Simulation summary

Formula  Functional  Remark  Dielectric film density [g/cm³]  High-frequency dielectric constant of the insulator
amorphous Sc2Si2O7 on monolayer MoS2  r²SCAN  a learned potential made the glass; this method failed its lab check  2.704  2.813
a-AlPrO3 on top of GaN  r²SCAN  a learned potential made the glass  4.974  3.453
amorphous Al0.6Mg0.4O1.3 on GaN  r²SCAN  a learned potential made the glass  2.862  2.675
a-Sc0.5Ti0.5O1.27N0.32 on top of monolayer WS2  r²SCAN  a learned potential made the glass; this method failed its lab check  3.667  5.221
a-Hf0.9Lu0.1O1.95 on top of monolayer MoTe2  r²SCAN  a learned potential made the glass; this method failed its lab check  9.032  4.056
amorphous Zr0.7La0.3O1.85 on monolayer MoS2  r²SCAN  a learned potential made the glass; this method failed its lab check  5.411  4.270
a-Al0.6P0.4O1.16N0.5 on top of 4H-SiC  r²SCAN  a learned potential made the glass  2.573  2.698
a-HfO2 on top of monolayer MoTe2  r²SCAN  a learned potential made the glass; this method failed its lab check  8.912  4.128
a-Si0.6Sc0.4O1.8 on top of Ge  r²SCAN  a learned potential made the glass; this method failed its lab check  2.682  2.716
a-Si0.7Al0.3O1.59N0.18 on top of 4H-SiC  r²SCAN  a learned potential made the glass  2.367  2.336
a-Sc2Zr2O7 on top of GaAs  r²SCAN  a learned potential made the glass; this method failed its lab check  4.495  4.318
a-Hf0.9Al0.1O1.95 on top of 4H-SiC  r²SCAN  a learned potential made the glass  8.418  3.997
a-P0.7Ta0.3O2.5 on top of 3C-SiC  r²SCAN  a learned potential made the glass; this method failed its lab check  3.356  2.504
a-GeO2 on top of monolayer MoSe2  r²SCAN  a learned potential made the glass; this method failed its lab check  3.559  2.553
a-Ba0.6Si0.4O1.4 on top of Ge7Sn  r²SCAN  a learned potential made the glass; this method failed its lab check  4.398  2.859
a-Al0.5Sm0.5O1.09N0.27 on top of Si  r²SCAN  a learned potential made the glass; this method failed its lab check  5.461  3.770